First-principles data

1. Ta-Mo-W-Co compound Ta₄MoWCo₂ in P4/mmm, (1,1) superlattice: EAM (force field) shear modulus (Hill average) 51.83 GPa, Young's modulus (Hill average) 140.8 GPa
2. ZrTaGe₂ (zirconium tantalum germanide) in Pmmm: PW91 density of states within about 0.4 eV of the Fermi level 0.497 states/eV per atom
3. Pd-Cd-Zn compound PdCd₂Zn in Pmm2: PET-MAD-S 1.6 (machine-learned potential) shear modulus (Hill average) 23.38 GPa, Young's modulus (Hill average) 64.48 GPa, highest zone-centre vibration of the computed cell 183.1 cm⁻¹
4. ordered SnSe₀.₅S₁.₅ in C2: GLLB-SC hole mass (harmonic mean over directions) 0.731 m_e
5. GaAlN2 in Pmn21: DFT (PBE) lattice constant a 3.172 Å, lattice constant b 5.495 Å, lattice constant c 5.136 Å, density 4.627 g/cm³, mean distance to the nearest neighbour 1.915 Å, mean distance from Ga to its 4 nearest neighbours 1.965 Å
6. TiPt₂NiSi₄ (titanium platinum nickel silicide) in Pm: DFT (PBE) volume 15 Å³/atom
7. WSTe, free-standing 2D crystal, double layer, interlayer rotation 180°, S at the W top site: PBE+D3(BJ) (remark: doubtful) electron affinity 3.0 eV
8. ordered PbS₀.₂₅Se₀.₇₅ in Pmm2: DFT (r2SCAN) (remark: doubtful: it includes the strain energy of another functional's geometry) formation energy -0.7 eV/atom
9. Co-Pt-Cu compound Co₂PtCu in P2/m: DFT (PBEsol) formation energy 0.1 eV/atom
10. Zn₂AsBr, free-standing 2D crystal, double layer, interlayer rotation 180°, Br–Br eclipsed across the interface: PBE+D3(BJ) lattice constant a 4.118 Å, mean distance to the nearest neighbour 2.447 Å, height between the outermost atoms 10.36 Å, spacing of the two layers' centres 6.749 Å
11. ordered Mo₀.₅W₀.₅B₂ in P6̄m2, (2,2) superlattice: WC density of states within about 0.4 eV of the Fermi level 0.265 states/eV per atom
12. fcc Ag: DFT (r2SCAN) Drude plasma energy (mean over directions) 9.222 eV, resistivity times mean free path, ρλ (mean over directions) 8.637 10⁻¹⁶ Ω m²; vs experiment: plasma energy = 9 eV
13. CaMgCd₂Cl₈ (calcium magnesium cadmium chloride) in P2₁/m, (2,2) superlattice: PBE+D3(BJ) (remark: doubtful) hole mass (harmonic mean over directions) 1.748 m_e
14. Co-Pt compound CoPt in P4/nmm, (2,2) superlattice: DFT (PBE) density 15.67 g/cm³, mean distance to the nearest neighbour 2.559 Å, lattice constant a 2.706 Å, lattice constant c 7.357 Å, mean distance from Co to its 12 nearest neighbours 2.608 Å, mean distance from Pt to its 12 nearest neighbours 2.740 Å; vs experiment: CoPt (P4/mmm): density = 15.7 g/cm³ (permanent-magnet alloy, 76.7 wt% Pt)
15. Zn₂SrBaN₂F₂ in P2₁/m, (2,2) superlattice: DFT (PBE) density 5.585 g/cm³, mean distance to the nearest neighbour 2.297 Å, lattice constant a 7.574 Å, lattice constant b 3.780 Å, lattice constant c 8.762 Å, β of the conventional cell 91.25 °
16. AuSn₂Sb₂ (gold tin antimonide) in Aea2, (1,1) superlattice: PET-OMAD-S (machine-learned potential) formation energy 0.0 eV/atom